Calculated properties

In<sub>2</sub>LaNi<sub>2</sub> (No. 12) by r2SCAN -> r2SCAN square-wire resistivity ρ (w = 8 nm, T = 300 K, any SOC correction included) 34.3 uOhm cm, electron transport relaxation time τ<sub>tr</sub> at 300 K (Drude model, r2SCAN, incl. any SOC correction) 11.7 fs, Ziman resistivity ρ<sub>e</sub>-ph at T = 77 K (r²SCAN plus SOC correction, if any) 4.98 uOhm cm, plasma frequency (r2SCAN, with any SOC correction) 4.03 eV, (1/ρ)(dρ/dT) of the phonon-limited resistivity at 300 K in r2SCAN with any SOC correction 0.349 % per K, ρ<sub>max</sub>/ρ<sub>min</sub> over directions (r2SCAN, SOC-corrected where applicable) 1.42
Cu<sub>3</sub>Ga<sub>2</sub>Sc (No. 194) by r2SCAN -> r2SCAN square-wire resistivity ρ (w = 8 nm, T = 300 K, any SOC correction included) 22.9 uOhm cm, electron transport relaxation time τ<sub>tr</sub> at 300 K (Drude model, r2SCAN, incl. any SOC correction) 13.0 fs, electron-phonon resistivity at 77 K in the Ziman approximation 2.58 uOhm cm, plasma frequency (r2SCAN, with any SOC correction) 4.92 eV, (1/ρ)(dρ/dT) of the phonon-limited resistivity at 300 K in r2SCAN with any SOC correction 0.359 % per K, ρ<sub>max</sub>/ρ<sub>min</sub> over directions (r2SCAN, SOC-corrected where applicable) 3.77
La<sub>4</sub>OZn<sub>2</sub> (No. 139) by r2SCAN -> r2SCAN square-wire resistivity ρ (w = 8 nm, T = 300 K, any SOC correction included) 82.5 uOhm cm, electron transport relaxation time τ<sub>tr</sub> at 300 K (Drude model, r2SCAN, incl. any SOC correction) 15.9 fs, Ziman resistivity ρ<sub>e</sub>-ph at T = 77 K (r²SCAN plus SOC correction, if any) 10.47 uOhm cm, plasma frequency (r2SCAN, with any SOC correction) 2.42 eV, relative temperature coefficient of the electron-phonon resistivity, d(ln ρ)/dT, at 300 K 0.349 % per K, ρ<sub>max</sub>/ρ<sub>min</sub> over directions (r2SCAN, SOC-corrected where applicable) 1.12
S<sub>5</sub>Sc<sub>6</sub> (No. 12) by r2SCAN -> r2SCAN square-wire resistivity ρ (w = 8 nm, T = 300 K, any SOC correction included) 94.4 uOhm cm, electron transport relaxation time τ<sub>tr</sub> at 300 K (Drude model, r2SCAN, incl. any SOC correction) 12.9 fs, Ziman resistivity ρ<sub>e</sub>-ph at T = 77 K (r²SCAN plus SOC correction, if any) 7.58 uOhm cm, plasma frequency (r2SCAN, with any SOC correction) 2.44 eV, (1/ρ)(dρ/dT) of the phonon-limited resistivity at 300 K in r2SCAN with any SOC correction 0.384 % per K, maximum-to-minimum directional resistivity ratio 1.08
Cd<sub>7</sub>Li<sub>5</sub> (No. 12) by r2SCAN -> r2SCAN square-wire resistivity ρ (w = 8 nm, T = 300 K, any SOC correction included) 28.0 uOhm cm, electron transport relaxation time τ<sub>tr</sub> at 300 K (Drude model, r2SCAN, incl. any SOC correction) 10.6 fs, Ziman resistivity ρ<sub>e</sub>-ph at T = 77 K (r²SCAN plus SOC correction, if any) 2.68 uOhm cm, plasma frequency (r2SCAN, with any SOC correction) 5.85 eV, (1/ρ)(dρ/dT) of the phonon-limited resistivity at 300 K in r2SCAN with any SOC correction 0.355 % per K, maximum-to-minimum directional resistivity ratio 1.25
In<sub>8</sub>NiY<sub>2</sub> (No. 123) by r2SCAN -> r2SCAN square-wire resistivity ρ (w = 8 nm, T = 300 K, any SOC correction included) 28.4 uOhm cm, electron transport relaxation time τ<sub>tr</sub> at 300 K (Drude model, r2SCAN, incl. any SOC correction) 11.5 fs, Ziman resistivity ρ<sub>e</sub>-ph at T = 77 K (r²SCAN plus SOC correction, if any) 3.41 uOhm cm, plasma frequency (r2SCAN, with any SOC correction) 4.93 eV, (1/ρ)(dρ/dT) of the phonon-limited resistivity at 300 K in r2SCAN with any SOC correction 0.348 % per K, ρ<sub>max</sub>/ρ<sub>min</sub> over directions (r2SCAN, SOC-corrected where applicable) 2.27
As<sub>3</sub>La<sub>4</sub>Se (No. 65) by r2SCAN -> r2SCAN square-wire resistivity ρ (w = 8 nm, T = 300 K, any SOC correction included) 50.4 uOhm cm, electron transport relaxation time τ<sub>tr</sub> at 300 K (Drude model, r2SCAN, incl. any SOC correction) 18.9 fs, Ziman resistivity ρ<sub>e</sub>-ph at T = 77 K (r²SCAN plus SOC correction, if any) 3.95 uOhm cm, plasma frequency (r2SCAN, with any SOC correction) 3.27 eV, (1/ρ)(dρ/dT) of the phonon-limited resistivity at 300 K in r2SCAN with any SOC correction 0.357 % per K, maximum-to-minimum directional resistivity ratio 1.04
CSc<sub>3</sub>Zn (No. 74) by r2SCAN -> r2SCAN square-wire resistivity ρ (w = 8 nm, T = 300 K, any SOC correction included) 155.2 uOhm cm, electron transport relaxation time τ<sub>tr</sub> at 300 K (Drude model, r2SCAN, incl. any SOC correction) 6.2 fs, Ziman resistivity ρ<sub>e</sub>-ph at T = 77 K (r²SCAN plus SOC correction, if any) 28.60 uOhm cm, plasma frequency (r2SCAN, with any SOC correction) 2.08 eV, (1/ρ)(dρ/dT) of the phonon-limited resistivity at 300 K in r2SCAN with any SOC correction 0.378 % per K, maximum-to-minimum directional resistivity ratio 2.03
CaCu<sub>4</sub>La (No. 44), spin-orbit: if heavy by r2SCAN -> r2SCAN square-wire resistivity ρ (w = 8 nm, T = 300 K, any SOC correction included) 33.4 uOhm cm
cubic BaNbO<sub>3</sub> by r2SCAN -> r2SCAN square-wire resistivity ρ (w = 8 nm, T = 300 K, any SOC correction included) 20.6 uOhm cm, electron transport relaxation time τ<sub>tr</sub> at 300 K (Drude model, r2SCAN, incl. any SOC correction) 22.6 fs, electron-phonon resistivity at 77 K in the Ziman approximation 0.51 uOhm cm, plasma frequency (r2SCAN, with any SOC correction) 4.67 eV, (1/ρ)(dρ/dT) of the phonon-limited resistivity at 300 K in r2SCAN with any SOC correction 0.504 % per K, ρ<sub>max</sub>/ρ<sub>min</sub> over directions (r2SCAN, SOC-corrected where applicable) 1.00
Sc8CN3 (R-3m) by r2SCAN -> r2SCAN square-wire resistivity ρ (w = 8 nm, T = 300 K, any SOC correction included) 30.9 uOhm cm, electron transport relaxation time τ<sub>tr</sub> at 300 K (Drude model, r2SCAN, incl. any SOC correction) 16.9 fs, Ziman resistivity ρ<sub>e</sub>-ph at T = 77 K (r²SCAN plus SOC correction, if any) 1.62 uOhm cm, plasma frequency (r2SCAN, with any SOC correction) 3.31 eV, (1/ρ)(dρ/dT) of the phonon-limited resistivity at 300 K in r2SCAN with any SOC correction 0.445 % per K, ρ<sub>max</sub>/ρ<sub>min</sub> over directions (r2SCAN, SOC-corrected where applicable) 4.43
AlC<sub>2</sub>Nb<sub>3</sub> (No. 194) by r2SCAN -> r2SCAN square-wire resistivity ρ (w = 8 nm, T = 300 K, any SOC correction included) 83.8 uOhm cm, electron mean free time in the Drude model at 300 K 14.9 fs, Ziman resistivity ρ<sub>e</sub>-ph at T = 77 K (r²SCAN plus SOC correction, if any) 5.21 uOhm cm, Drude plasma frequency calculated with r2SCAN 2.37 eV, (1/ρ)(dρ/dT) of the phonon-limited resistivity at 300 K in r2SCAN with any SOC correction 0.457 % per K, ρ<sub>max</sub>/ρ<sub>min</sub> over directions (r2SCAN, SOC-corrected where applicable) 1.62
CaGa<sub>2</sub>Ni (No. 63) by r2SCAN -> r2SCAN square-wire resistivity ρ (w = 8 nm, T = 300 K, any SOC correction included) 22.6 uOhm cm, electron mean free time in the Drude model at 300 K 10.9 fs, Ziman resistivity ρ<sub>e</sub>-ph at T = 77 K (r²SCAN plus SOC correction, if any) 3.00 uOhm cm, Drude plasma frequency calculated with r2SCAN 5.03 eV, (1/ρ)(dρ/dT) of the phonon-limited resistivity at 300 K in r2SCAN with any SOC correction 0.357 % per K, ρ<sub>max</sub>/ρ<sub>min</sub> over directions (r2SCAN, SOC-corrected where applicable) 2.53
C<sub>2</sub>LaRu<sub>2</sub> (No. 139), spin-orbit: if heavy by r2SCAN -> r2SCAN square-wire resistivity ρ (w = 8 nm, T = 300 K, any SOC correction included) 48.5 uOhm cm
MgN<sub>5</sub>Zr<sub>4</sub> (No. 87) by r2SCAN -> r2SCAN square-wire resistivity ρ (w = 8 nm, T = 300 K, any SOC correction included) 18.4 uOhm cm, electron transport relaxation time τ<sub>tr</sub> at 300 K (Drude model, r2SCAN, incl. any SOC correction) 7.6 fs, Ziman resistivity ρ<sub>e</sub>-ph at T = 77 K (r²SCAN plus SOC correction, if any) 1.46 uOhm cm, plasma frequency (r2SCAN, with any SOC correction) 5.86 eV, (1/ρ)(dρ/dT) of the phonon-limited resistivity at 300 K in r2SCAN with any SOC correction 0.446 % per K, ρ<sub>max</sub>/ρ<sub>min</sub> over directions (r2SCAN, SOC-corrected where applicable) 1.97
Cu<sub>2</sub>Li<sub>3</sub>Pd<sub>4</sub> (No. 164) by r2SCAN -> r2SCAN square-wire resistivity ρ (w = 8 nm, T = 300 K, any SOC correction included) 19.0 uOhm cm, electron mean free time in the Drude model at 300 K 31.7 fs, Ziman resistivity ρ<sub>e</sub>-ph at T = 77 K (r²SCAN plus SOC correction, if any) 1.08 uOhm cm, Drude plasma frequency calculated with r2SCAN 4.69 eV, (1/ρ)(dρ/dT) of the phonon-limited resistivity at 300 K in r2SCAN with any SOC correction 0.377 % per K, ρ<sub>max</sub>/ρ<sub>min</sub> over directions (r2SCAN, SOC-corrected where applicable) 1.01